compound  functional  remark  result
crystalline W3Ti on a-HfO2, with 7 interfacial O atoms per nm²  r²SCAN  a learned potential made the glass; this method failed its lab check  effective work function 4.245 eV
Zn0.9375Cd0.0625S0.375Te0.625/AlSb0.3125As0.6875 heterostructure grown on InP(110)  HSE06 with spin–orbit coupling  -  hole barrier from the first layer into the second -0.367 eV; calculated first layer's gap 1.760 eV; calculated second layer's gap 1.586 eV